DFT results

As1 Ga1 In1 P1 (R3m, no. 160), biaxially strained by -4.5% in the (0001) plane, cell otherwise fixed by rev-vdW-DF2 (remark: doubtful: the gap is so narrow that the bands may be crossed or inverted) => calculated energy band gap 0.1 eV
V7Pt (Im-3m) by GGA-PBEsol => Poisson's ratio (Voigt–Reuss–Hill average) 0.353, speed of sound (longitudinal, polycrystalline) 6.024 km/s, transverse elastic wave velocity in the polycrystal 2.874 km/s, elastic Debye temperature θ$_D$ 408.4 K
TaNb5N6 (P-6m2) by GGA-PBEsol => softest optical mode frequency at q = 0 (negative if unstable) 83.71 cm-1, 300 K lattice-scattering resistivity in the basal plane 16.89 μΩ-cm, 300 K lattice-scattering resistivity along c 17.62 μΩ-cm, electron-phonon coupling constant λ 0.191, electronic mean free path ℓ at 300 K 14.57 nm
lanthanum cadmium oxide (La$_2$CdO$_2$) (I4/mmm, no. 139), lattice parameters set to La$_2$ZnO$_2$ values by HSE (remark: without LO-TO splitting) => top zone-centre optical mode 405 cm-1
Ge1 S1 Sn1 Te1 (C2/m, no. 12) by SevenNet-l3i5 (machine-learned potential) => G$_{Hill}$ 22.14 GPa, E$_{Hill}$ 57.39 GPa, Poisson's ratio (Voigt–Reuss–Hill average) 0.296, speed of sound (longitudinal, polycrystalline) 3.697 km/s, transverse elastic wave velocity in the polycrystal 1.989 km/s, elastic Debye temperature θ$_D$ 223.1 K
intermetallic IrCu$_7$ (Fm$\bar{3}$m, no. 225) by HSE03+SOC => DOS within ~0.2 eV of E$_F$ 0.322 states/eV per atom
hafnium vanadium sulfide (HfVS$_4$) (P2/m, no. 10) by r2SCAN+D3(BJ) => DOS within ~0.2 eV of E$_F$ 0.331 states/eV per atom, spin polarization around the Fermi energy 89.74 %, G$_{Hill}$ 26.97 GPa, E$_{Hill}$ 66.01 GPa, maximum atom-resolved spin moment 1.212 Bohr magnetons, Poisson's ratio (Voigt–Reuss–Hill average) 0.224
BaAl2SiSe6 (P1), +2.4% biaxial strain in the (010) plane by HSE => softest optical mode frequency at q = 0 (negative if unstable) 36.49 cm-1
Ca1 Ge1 Te2 (R$\bar{3}$m, no. 166), at p = 2 GPa by LDA => average volume per atom 27 Å3/atom
Al2 As1 Bi3 Ga1 In1 (Pm, no. 6), lattice parameters set to InAl$_2$GaAsSb$_3$ values by PET-MAD-S 1.6 (machine-learned potential) (remark: without LO-TO splitting) => top zone-centre optical mode 342 cm-1
HfZrO4 (Cmmm), at 6 GPa by PET-OMAD-S (machine-learned potential) => average volume per atom 12 Å3/atom
rubidium potassium gold antimonide (RbKAuSb) (P2$_1$/m, no. 11) by BEEF-vdW => K$_0$ 15 GPa